Q: What does PBE+rVV10L give for trigonal InGaYN3 (space group No. 156)?
A: The calculated VBM–CBM gap is 1.04 eV.

Task: estimate the PBE result for monoclinic Hg3K2Ge2Se8 (space group No. 5) (on the lattice of K2Hg3Ge2S8).
Answer: calculated direct gap E_g,dir 1.062 eV

Task: estimate the rev-vdW-DF2 result for trigonal TlAuAsCl (space group No. 156).
Answer: mass density 6.785 g/cm³, nearest-neighbor distance averaged over all atoms 2.683 Å, lattice parameter a 4.295 Å, lattice parameter c 7.841 Å and mean Tl-site bond distance (CN = 4) 2.919 Å

Q: What does WC give for rock salt zirconium nitride (space group No. 225) (remark: doubtful)?
A: The average Fermi velocity is 10.35 10⁵ m/s.